Computed values

Formula, System, Theory, Remark, "Log10 of the rate constant of crossing the barrier in s⁻¹ (from an intermediate, 100 °C)", "Log10 of the rate constant of crossing the barrier in s⁻¹ (from an intermediate, 200 °C)", "Log10 of the rate constant of crossing the barrier in s⁻¹ (from an intermediate, 300 °C)", "Log10 of the rate constant of crossing the barrier in s⁻¹ (from an intermediate, 400 °C)"
α-cristobalite SiO2(101) at a hydroxyl coverage of 4.9 nm⁻² (one OH per silanol Si), "reaction La-O-H* + SiCl4 → La-O-SiCl3* + HCl (next cycle's ligand exchange; following O-H* + LaCp3 → O-La(C5H5)2* + CpH and then O-La(C5H5)2* + H2O → O-La(C5H5)(OH)* + CpH and then O-La(C5H5)(OH)* + H2O → O-La(OH)2* + CpH; the grafted La is bonded to two O and two OH of the surface), 1.63 nm² surface cell", transition-state theory on HSE06-D3(BJ)//r²SCAN+rVV10, r2SCAN+rVV10 missed its lab check on barriers; a lower path may exist; the starting surface has a lower form, 6.2, 7.6, 8.5, 9.2